Simulation summary

C6* (chain) → CCCCC* + C* on Mo(110), chain-C6: a chain of bare carbon atoms
functional: harmonic transition-state theory on optB88-vdW//rev-vdW-DF2
remark: the same calculation in rev-vdW-DF2 missed its lab check on barriers
log10 of the forward rate constant in s⁻¹ (200 °C): -2.1
log10 of the forward rate constant in s⁻¹ (300 °C): 0.6
log10 of the forward rate constant in s⁻¹ (400 °C): 2.5
log10 of the backward rate constant in s⁻¹ (300 °C, per site at unit coverages): -0.1

the reaction CH3C(C)CH2* → CH3C(C)CH* + H* on Ru(0001)
functional: harmonic transition-state theory on optB88-vdW//rev-vdW-DF2
remark: the same calculation in rev-vdW-DF2 missed its lab check on barriers
log10 of the forward rate constant in s⁻¹ (200 °C): 10.1
log10 of the forward rate constant in s⁻¹ (300 °C): 10.7
log10 of the forward rate constant in s⁻¹ (400 °C): 11.1
log10 of the backward rate constant in s⁻¹ (300 °C, per site at unit coverages): 7.9